Calculated properties

[ωB97M-V//ωB97X-D3(BJ)] ZrCl₄(PH₃)⁺ → ZrCl₃(PH₃)⁺ + Cl (gas phase) (remark: not checked against measurements): dissociation energy at 0 K = 1.47 eV
[ωB97M-V//ωB97X-D3(BJ)] gas-phase dissociation Si(allyl)Cl3⁻ → Si(allyl)Cl2 + Cl⁻ (remark: not checked against measurements): dissociation energy at 0 K = 1.62 eV
[ωB97M-V//ωB97X-D3(BJ)] TaH₂Cl₂⁺ → TaHCl₂⁺ + H (gas phase) (remark: not checked against measurements): dissociation energy at 0 K = 3.06 eV
[ωB97M-V//ωB97X-D3(BJ)] the gas-phase dissociation SnBr2I⁺ → SnBr2⁺ + I (remark: not checked against measurements): dissociation energy at 0 K = 2.21 eV
[ωB97M-V//ωB97X-D3(BJ)] gas-phase dissociation YMe2(OH)⁻ → YMe2⁻ + OH (remark: not checked against measurements): dissociation energy at 0 K = 5.12 eV
[ωB97M-V//ωB97X-D3(BJ)] gas-phase dissociation FeCp(CO)⁻ → FeCp⁻ + CO (remark: not checked against measurements; spin-contaminated): dissociation energy at 0 K = 1.36 eV
[ωB97M-V//ωB97X-D3(BJ)] gas-phase dissociation FeCpCl(CO)2⁻ → FeCl(CO)2⁻ + Cp (remark: not checked against measurements; the double hybrid and the other functionals disagree; spin-contaminated): dissociation energy at 0 K = 2.15 eV
[ωB97M-V//ωB97X-D3(BJ)] the gas-phase dissociation MoCl4(NEtMe)⁺ → MoCl3(NEtMe) + Cl⁺ (remark: not checked against measurements; the ion is at best metastable): dissociation energy at 0 K = 6.70 eV
[ωB97M-V//ωB97X-D3(BJ)] the gas-phase dissociation GeMe(OMe)3⁻ → Ge(OMe)3⁻ + CH3 (remark: not checked against measurements; the ion is at best metastable): dissociation energy at 0 K = 0.44 eV
[ωB97M-V//ωB97X-D3(BJ)] the gas-phase dissociation InCl(NMe2)2⁺ → In(NMe2)2⁺ + Cl (remark: not checked against measurements; a ground state's spin is unsure): dissociation energy at 0 K = 2.90 eV
[ωB97M-V//ωB97X-D3(BJ)] the gas-phase dissociation ScCl2(NCO)⁻ → ScCl2⁻ + NCO (remark: not checked against measurements): dissociation energy at 0 K = 5.49 eV
[ωB97M-V//ωB97X-D3(BJ)] the gas-phase dissociation WCl2Br2⁻ → WClBr2 + Cl⁻ (remark: not checked against measurements): dissociation energy at 0 K = 2.63 eV